DFT results

Q: What does DFT (r2SCAN) give for Zr5Sn3Si (P63/mcm)?
A: The magnetic moment is 0.0 μB per atom.

Task: estimate the r2SCAN+D3 result for tetragonal Ti$_{2}$NbH$_{2}$ (I4/mmm).
Answer: magnetic moment 0.0 μB per atom